a fit to the RPA's screening (on r2SCAN's bands) run on skutterudite Ge₃Ir₂Se₃ finished: screening parameter = 1.30 Å⁻¹
G₀W₀@r2SCAN (with r2SCAN's spin-orbit coupling added) run on orthorhombic NaTlS [Pnma, orthorhombic] finished: computed lowest direct energy gap at the G0W0 level including spin–orbit interaction = 1.50 eV, computed energy difference between the lowest direct and fundamental quasiparticle gaps (G₀W₀ including spin–orbit coupling) = 0.00 eV
r2SCANh run on YMg5Al9C10 [P1] finished: computed band gap Eg = 2.39 eV
r2SCAN+rVV10 run on rhombohedral ordered Ge₁.₅Si₀.₅Te₃ [R3̄, rhombohedral] finished: κL along the highest-κ direction at 300 K (r2SCAN, BTE) = 1.02 W m⁻¹ K⁻¹